compound & case & method & remark & result \\
\hline
α-cristobalite SiO2(101) with 4.9 single silanols per nm² & reaction O-H* + Si2Cl6 → O-Si(SiCl3)Cl2* + HCl (first ligand exchange; SiCl3 = trichlorosilyl), 1.63 nm² cell & r2SCAN+rVV10 & not checked against measurements & adsorption energy before reaction (negative if bound) -0.60 eV; energy of reaction between isolated reactants and isolated products -0.57 eV; product-complex energy relative to the separated reactants (products adsorbed, not yet desorbed) -0.75 eV; E$_{des}$ (product) 0.18 eV \\
Si(100)-(2×1) surface with every surface dimer terminated by one F per atom & etch step (*Ge)2(*SiF)SiF + HF(g) → (*Ge)2SiF2 + *SiHF (HF breaking the Si-Si dimer bond; Ge in place of two of the site's Si neighbours), 1.18 nm² cell & rev-vdW-DF2//r2SCAN+rVV10 & not checked against measurements & adsorption energy before reaction (negative if bound) -0.24 eV; E(product) − E(separated reactants) -1.47 eV \\
bare Ge(100), with buckled dimers (p(2×2)) & etch step SF4(g) → F (on 1 Ge) + SF3 (on 1 Ge) (SF4 breaking its S-F bond), 1.28 nm² cell & RPBE//r2SCAN+rVV10 & not checked against measurements & reactant adsorption energy (negative if bound) 0.18 eV; E(product) − E(separated reactants) -1.98 eV \\
(100) surface of Si$_{0.5}$Ge$_{0.5}$ in the 2×1 reconstruction with one H at each end of every dimer & etch step (*Ge)(*Si)Si(OH)2 + H2O(g) → (*Ge)Si(OH)3 + *SiH (H2O breaking the Si-Si back bond; once the site has reacted with 1 H2O), at the Si that starts bonded to O at 1.64, O at 1.65, Si at 2.36 and Ge at 2.41 Å, whose 2.36 Å bond breaks, 1.22 nm² cell & HSE06-D3(BJ)//r2SCAN+rVV10 with a CCSD(T) cluster correction & not checked against measurements; one random arrangement of the alloy & reactant adsorption energy (negative if bound) -0.43 eV; E(product) − E(separated reactants) -0.94 eV \\